Computed values

Formula & Space group & System & Method & Ionization energy of the lowest-energy surface (HSE06) [eV] & HSE06 electron affinity [eV] & expt. \\
\hline
TiO$_2$ & P4/nmm, #129 & (210) facet & HSE06, with the vacuum from r2SCAN+rVV10 & 9.23 & 6.28 & TiO2 (phase not stated): ionisation energy 7.3 eV; TiO2 (rutile, P42/mnm): electron affinity 4 eV (single crystal, derived from Au barrier height, assuming effective mass 9 m0, Au Schottky barrier) \\
defect chalcopyrite MgGa$_2$Se$_4$ & - & (100) facet & HSE06, with the vacuum from r2SCAN+rVV10 & 7.23 & 4.16 & - \\
SrS$_3$ & P$\bar{4}$2$_1$m, #113 & (101) facet & HSE06, with the vacuum from r2SCAN+rVV10 & 5.37 & 2.81 & - \\
GaAlS3 & C2/m & (100) surface & HSE06, with the vacuum from r2SCAN+rVV10 & 6.58 & 3.94 & - \\
InSiS$_3$ & C2/m, #12 & (001) facet & HSE06, with the vacuum from r2SCAN+rVV10 & 6.67 & 4.25 & - \\
InGaS$_3$ & P$\bar{3}$m1, #164 & (0001) facet & HSE06, with the vacuum from r2SCAN+rVV10 & 5.73 & 4.06 & - \\
SrAg$_2$S$_2$ & I4$_1$/amd, #141 & (001) facet & HSE06, with the vacuum from r2SCAN+rVV10 & 5.25 & 2.29 & - \\